With transition-state theory on rev-vdW-DF2//r2SCAN+rVV10 (no better than guessing on published processes), we obtain for the initial uptake of MoCl5 after the inhibitor butylphosphonic acid (100 Pa; a full layer wherever it stays) on H-terminated Si(100)-(2×1) (one H per dimer atom) vs. a-SiO$_2$ (4.1 OH/nm²) (precursor supplied at 10 Pa) (remark: this method missed its lab check on sticking probabilities; first steps on ideal surfaces, not a film's selectivity; one patch of a glass that a learned potential made; the slab has a lower form; this approach missed its lab check on selectivity; uptake on SiO2 is rough) a log10 uptake selectivity (rate on H-terminated Si over rate on SiO$_2$) at 250 °C of 0.8, a log10 uptake selectivity (rate on H-terminated Si over rate on SiO$_2$) at 400 °C of 0.7 and a log10 uptake selectivity (rate on H-terminated Si over rate on SiO$_2$) at 550 °C of 0.7.